## Ag2SnSSe2 [Cmc21], +2.25% shear strain between [010] and [100]
r2SCAN results
strain energy: 0.466 meV atom⁻¹
shear stress component: 0.248 GPa

## La2YScO6 [P-6m2], -1% uniaxial strain along [0001]
r2SCAN results
strain energy: 2.083 meV atom⁻¹
uniaxial normal stress (compression negative): -3.229 GPa

## chalcopyrite CdSnAs2, biaxial ε_∥ = -1.5%, (001) plane
mBEEF results
strain energy: 3.248 meV atom⁻¹
average in-plane stress (tensile positive): -1.090 GPa

## InSc4N5 [No. 87], biaxial ε_∥ = -0.75%, (001) plane
PET-OMat-S (machine-learned potential) results
strain energy: 1.599 meV atom⁻¹
average in-plane stress (tensile positive): -2.929 GPa